Mg2TiC2 (P-3m1) by r2SCAN -> magnetization M 0.0 μB per atom
Mg-Zr-Nb compound Mg₂Zr₂Nb (I4/mmm, no. 139) by r2SCAN -> volume 22 Å³ per atom
hafnium nickel antimonide Hf₃Ni₃Sb₄ (Cm, no. 8) by r2SCAN+rVV10 -> compression modulus 113 GPa
γ-Ni₂SiO₄ by r2SCAN -> ρ_calc 5.35 g/cc, ΔE vs. competing phases 4 meV atom⁻¹, E_coh 5.58 eV per atom; vs measured: density 5.35 g/cm³ (spinel)
Mg-Ag-In compound MgAg₂In (Fm-3m, no. 225) by r2SCAN -> compression modulus 80 GPa
copper manganese chromium oxide Cu₃MnCr₄O₁₂ (Im-3, no. 204) by r2SCAN -> volume 9 Å³ per atom
scandium titanium carbide Sc₃Ti₂C₅ (R-3m, no. 166), spin polarization neglected by r2SCAN -> ρ_calc 4.11 g/cc, E_coh 6.67 eV per atom, density of states at the Fermi level 0.24 per eV per atom
thallium gold fluoride TlAuF₄ (P4/mbm, no. 127) by HSE06 -> calculated band gap 2.7 eV
Ba2CrRuO6 (P-6m2) by r2SCAN -> maximum local magnetic moment 2.07 μB, μ_0M_s 0.00 T
titanium beryllium boride TiBeB₂ (Cmcm, no. 63) by r2SCAN -> formation energy -0.8 eV per atom
Sb5As3O12 (P1) by PBE -> calculated smallest valence-to-conduction band separation at the same k-point 3.76 eV
cesium lead iron oxide CsPb₂FeO₆ (Pm, no. 6) by r2SCAN+U -> formation energy -1.3 eV per atom